Simulation summary

One impact of a neutral 25 eV Ar atom on β-Si<sub>3</sub>N<sub>4</sub>(0001) with 6.0 NH<sub>2</sub> and 6.0 NH per nm², after adding 5.3 HCl per nm² (incident normal to the surface, aimed at a point 0.1 Å from the highest Si atom, on a line 1.22 Å from H 4.1 Å above the top and 0.33 Å from H 3.1 Å above the top, slab at 0 K, depths below the host's highest atom, with negative values above it) was studied in r2SCAN molecular dynamics (remark: one trajectory, not a mean), where its depth of the projectile at t = 35.6 fs equals -3.60 Å, its depth of the projectile at t = 45.7 fs equals -3.03 Å, its depth of the projectile at t = 82.1 fs equals -1.31 Å, its depth of the projectile at t = 158.3 fs equals -0.82 Å, its depth of the projectile at t = 228.5 fs equals -3.17 Å and its depth of the projectile at t = 271.9 fs equals -4.86 Å.